Simulation summary

Task: estimate the RPBE//r2SCAN+rVV10 result for the removal of one surface atom as GeBr2(g) on H-passivated Ge(110) (one H per top Ge atom) in which 4.4 H/nm² have been swapped for Br (cell area 1.36 nm²) (remark: not checked against measurements; an upper bound).
Answer: removal energy (at the easiest site found, with any ligands taken from the surface) 1.40 eV

Q: What does rev-vdW-DF2//r2SCAN+rVV10 give for the removal of one surface atom as H2O(g) on rearranged form of bare monoclinic ZrO2(001), after adsorbing 2.8 HF per nm² (1.07 nm² cell) (remark: not checked against measurements; a rebuilt layer, which a real surface needn't reach; an upper bound)?
A: The removal energy (at the easiest site found, with any ligands taken from the surface) is 1.82 eV.

Q: What does RPBE//r2SCAN+rVV10 give for the removal of one surface atom as AgO(g) on Ag(100) slab, initially bare, with O surface coverage of 24.1 atoms per square nanometre (cell area 1.33 nm²) (remark: not checked against measurements; a rebuilt layer, which a real surface needn't reach; an upper bound; the slab may be too thin)?
A: The removal energy (at the easiest site found, with any ligands taken from the surface) is 3.57 eV.

Q: What does RPBE//r2SCAN+rVV10 give for the removal of one surface atom as SiH4(g) on Si(111):H with one H on every top-layer Si atom, plus 6.9 adsorbed H per nm² (cell area 1.15 nm²) (remark: not checked against measurements; a rebuilt layer, which a real surface needn't reach; an upper bound)?
A: The removal energy (at the easiest site found, with any ligands taken from the surface) is 0.45 eV.

Q: What does rev-vdW-DF2//r2SCAN+rVV10 give for the removal of one surface atom as H2O(g) on initially clean rutile TiO2(110) with 3.5 adsorbed HBr molecules per nm² (cell area 1.15 nm²) (remark: not checked against measurements; a rebuilt layer, which a real surface needn't reach; an upper bound; sensitive to the slab's thickness)?
A: The removal energy (at the easiest site found, with any ligands taken from the surface) is 1.29 eV.

Task: estimate the rev-vdW-DF2//r2SCAN+rVV10 result for the removal of one surface atom as Au(g) on initially bare Au(100), after adsorbing 0.7 F per nm² (1.34 nm² cell) (remark: not checked against measurements; an upper bound).
Answer: removal energy (at the easiest site found, with any ligands taken from the surface) 3.79 eV

Task: estimate the rev-vdW-DF2//r2SCAN+rVV10 result for the removal of one surface atom as SnBr4(g) on initially clean rutile SnO2(110) with 3.1 adsorbed HBr molecules per nm² (cell area 1.29 nm²) (remark: not checked against measurements; an upper bound; sensitive to the slab's thickness).
Answer: removal energy (at the easiest site found, with any ligands taken from the surface) 6.42 eV

Q: What does RPBE//r2SCAN+rVV10 give for the removal of one surface atom as SiF3(g) on 4H-SiC(000-1) with one H per top C atom, after an uptake of 4.1 HF nm⁻² (cell area 0.98 nm²) (remark: not checked against measurements; a rebuilt layer, which a real surface needn't reach; an upper bound; on the hexagonally stacked one of this polytype's two terraces)?
A: The removal energy (at the easiest site found, with any ligands taken from the surface) is 3.16 eV.

Q: What does RPBE//r2SCAN+rVV10 give for the removal of one surface atom as AsCl3(g) on GaAs(110) (initially clean) + 4.4 HCl(ads) per nm² (cell area 1.35 nm²) (remark: not checked against measurements; an upper bound)?
A: The removal energy (at the easiest site found, with any ligands taken from the surface) is 3.59 eV.

Task: estimate the HSE06//r2SCAN+rVV10 result for the removal of one surface atom as CF(g) on diamond(111), with one H on each top C atom, after replacing 9.1 H per nm² by F (0.88 nm² cell) (remark: not checked against measurements; an upper bound).
Answer: removal energy (at the easiest site found, with any ligands taken from the surface) 9.78 eV

Task: estimate the r2SCAN+rVV10 result for the removal of one surface atom as RuBr3(g) on Ru(10-10) slab, initially bare, with Br surface coverage of 13.1 atoms per square nanometre (cell area 0.92 nm²) (remark: not checked against measurements; a rebuilt layer, which a real surface needn't reach; an upper bound; r2SCAN+rVV10's magnetism here may be an artefact).
Answer: removal energy (at the easiest site found, with any ligands taken from the surface) 2.83 eV

Task: estimate the HSE06//r2SCAN+rVV10 result for the removal of one surface atom as NH3(g) on AlN(10-10):NH2,H (one NH2 per top Al, one H per top N) + 2.2 HF nm⁻² (cell area 0.93 nm²) (remark: not checked against measurements; an upper bound).
Answer: removal energy (at the easiest site found, with any ligands taken from the surface) 0.29 eV